{"formula": "glassy zinc tin aluminum oxide (Zn0.6Sn0.32Al0.08O1.36)", "xc": "r2SCAN+rVV10", "remark": "a learned potential made the glass", "mass density ρ_m [g/cm^3]": 5.787, "Young's modulus (Y) [GPa]": 114, "mean coordination of the cations": 4.80, "mean bond length [angstrom]": 2.004, "ΔE_f [eV/atom]": -1.78}
{"formula": "amorphous Si95Al5 oxynitride with 31% N", "xc": "HSE06", "remark": "a learned potential made the glass", "calculated electronic gap counting tail states [eV]": 4.90}